Computed values

- PbSc2SnO6 (space group R3): MACE-MPA-0+D3(BJ) (machine-learned potential) bulk modulus B_0 146 GPa